Computed values

Within B2GP-PLYP-D3(BJ)//ωB97X-D3(BJ), the gas-phase dissociation AcOEt → OEt + CH3CO (parent molecule: ethyl acetate) (remark: not checked against measurements; a structure keeps a stray imaginary mode) is found to have a BDE at 0 K of 4.15 eV. the Ru(CO)2 + PH3 dissociation channel of the isolated Ru(CO)2(PH3) molecule was studied in CCSD(T)//ωB97X-D3(BJ) (remark: not checked against measurements), where its BDE at 0 K equals 1.43 eV. Within PBE0-D3(BJ)//ωB97X-D3(BJ), the gas-phase dissociation GaMeF2 → GaF2 + CH3 (remark: not checked against measurements) is found to have a BDE at 0 K of 3.23 eV. the gas-phase dissociation HfCl3(NiPr2) → HfCl2(NiPr2) + Cl was studied in PBE0-D3(BJ)//ωB97X-D3(BJ) (remark: not checked against measurements), where its BDE at 0 K equals 5.33 eV. Within r2SCAN-D4//ωB97X-D3(BJ), the gas-phase dissociation Rh(hfac)(C2H4) → Rh(hfac) + C2H4 (hfac: hexafluoroacetylacetonato) (remark: not checked against measurements; a ground state's spin is unsure) is found to have a BDE at 0 K of 2.11 eV. Within ωB97M-V//ωB97X-D3(BJ), the removal of one iodine atom from an isolated WOI2 molecule to leave WOI (remark: not checked against measurements) is found to have a BDE at 0 K of 3.28 eV. the gas-phase dissociation MgS → Mg + S was studied in B2GP-PLYP-D3(BJ)//ωB97X-D3(BJ) (remark: not checked against measurements), where its BDE at 0 K equals 2.08 eV. the gas-phase dissociation Ni(CO)3(NCMe) → Ni(CO)2(NCMe) + CO (NCMe: acetonitrile) was studied in r2SCAN-D4//ωB97X-D3(BJ) (remark: not checked against measurements), where its BDE at 0 K equals 1.29 eV.